Formula  Space group  Theory  Remark  Result
actinium tin selenide (Ac$_{3}$SnSe$_{2}$)  No. 164  r2SCAN+rVV10  -  intermediate-to-maximum principal plasma frequency ratio 1; flat-surface solar absorptance 64 %; visible light transmission (VLT) at 10 nm film thickness 54 %; localized surface plasmon resonance quality factor −ε$_{1}$/ε$_{2}$ at 633 nm 0.00; reflectance at 633 nm 27 %; reflectance contrast between polarisations at 633 nm 2 points
hafnium zinc carbide (Hf$_{3}$Zn$_{3}$C)  No. 227  r²SCAN  -  intermediate-to-maximum principal plasma frequency ratio 1; flat-surface solar absorptance 46 %; visible light transmission (VLT) at 10 nm film thickness 26 %; localized surface plasmon resonance quality factor −ε$_{1}$/ε$_{2}$ at 633 nm 0.02; reflectance at 633 nm 54 %; reflectance contrast between polarisations at 633 nm 0 points
TiTa2Nb2  R-3m  r²SCAN  -  intermediate-to-maximum principal plasma frequency ratio 1; flat-surface solar absorptance 31 %; visible light transmission (VLT) at 10 nm film thickness 33 %; localized surface plasmon resonance quality factor −ε$_{1}$/ε$_{2}$ at 633 nm 0.48; reflectance at 633 nm 56 %; reflectance contrast between polarisations at 633 nm 0 points
Dy-Ni-Al compound DyNiAl  No. 189  r²SCAN  -  intermediate-to-maximum principal plasma frequency ratio 0.56; flat-surface solar absorptance 40 %; visible light transmission (VLT) at 200 nm film thickness 0.00 %; localized surface plasmon resonance quality factor −ε$_{1}$/ε$_{2}$ at 555 nm 0.00; reflectance at 555 nm 54 %; reflectance contrast between polarisations at 555 nm 8 points
calcium palladium germanide (Ca$_{3}$Pd$_{4}$Ge$_{4}$)  No. 71  r²SCAN  -  intermediate-to-maximum principal plasma frequency ratio 0.88; flat-surface solar absorptance 39 %; visible light transmission (VLT) at 200 nm film thickness 0.00 %; localized surface plasmon resonance quality factor −ε$_{1}$/ε$_{2}$ at 555 nm 0.60; reflectance at 555 nm 55 %; reflectance contrast between polarisations at 555 nm 50 points
Ta5W3  P4/mmm  r2SCAN+rVV10  -  intermediate-to-maximum principal plasma frequency ratio 1; flat-surface solar absorptance 36 %; visible light transmission (VLT) at 10 nm film thickness 22 %; localized surface plasmon resonance quality factor −ε$_{1}$/ε$_{2}$ at 1064 nm 1.55; reflectance at 1064 nm 84 %; reflectance contrast between polarisations at 1064 nm 0 points
Fe-Co compound Fe$_{3}$Co$_{7}$  No. 123  r²SCAN  -  intermediate-to-maximum principal plasma frequency ratio 1; flat-surface solar absorptance 34 %; visible light transmission (VLT) at 10 nm film thickness 27 %; localized surface plasmon resonance quality factor −ε$_{1}$/ε$_{2}$ at 250 nm 1.09; reflectance at 250 nm 61 %; reflectance contrast between polarisations at 250 nm 1 points
magnesium tantalum nitride (MgTa$_{2}$N$_{3}$)  No. 193  r²SCAN  only rough, in a semimetal  intermediate-to-maximum principal plasma frequency ratio 1
Sc2RhIn  P4/mmm  r2SCAN+rVV10  -  intermediate-to-maximum principal plasma frequency ratio 0.95; flat-surface solar absorptance 46 %; visible light transmission (VLT) at 10 nm film thickness 29 %; localized surface plasmon resonance quality factor −ε$_{1}$/ε$_{2}$ at 633 nm 0.00; reflectance at 633 nm 50 %; reflectance contrast between polarisations at 633 nm 1 points
neodymium zinc germanide (Nd$_{2}$Zn$_{6}$Ge$_{3}$)  No. 189  r²SCAN  -  intermediate-to-maximum principal plasma frequency ratio 0.78; flat-surface solar absorptance 43 %; visible light transmission (VLT) at 10 nm film thickness 10 %; localized surface plasmon resonance quality factor −ε$_{1}$/ε$_{2}$ at 633 nm 0.00; reflectance at 633 nm 60 %; reflectance contrast between polarisations at 633 nm 7 points
palladium selenide (Pd$_{6}$Se)  No. 62  r²SCAN  -  intermediate-to-maximum principal plasma frequency ratio 0.99; flat-surface solar absorptance 40 %; visible light transmission (VLT) at 10 nm film thickness 22 %; localized surface plasmon resonance quality factor −ε$_{1}$/ε$_{2}$ at 633 nm 0.10; reflectance at 633 nm 57 %; reflectance contrast between polarisations at 633 nm 3 points
parkerite-type Bi$_{2}$Ni$_{3}$S$_{2}$  -  r²SCAN  -  intermediate-to-maximum principal plasma frequency ratio 0.94; flat-surface solar absorptance 44 %; visible light transmission (VLT) at 200 nm film thickness 0.00 %; localized surface plasmon resonance quality factor −ε$_{1}$/ε$_{2}$ at 555 nm 0.00; reflectance at 555 nm 50 %; reflectance contrast between polarisations at 555 nm 7 points
Sc-Pt-Ga compound Sc$_{4}$PtGa$_{3}$  No. 229  r²SCAN  -  intermediate-to-maximum principal plasma frequency ratio 1; flat-surface solar absorptance 44 %; visible light transmission (VLT) at 10 nm film thickness 28 %; localized surface plasmon resonance quality factor −ε$_{1}$/ε$_{2}$ at 633 nm 0.00; reflectance at 633 nm 50 %; reflectance contrast between polarisations at 633 nm 0 points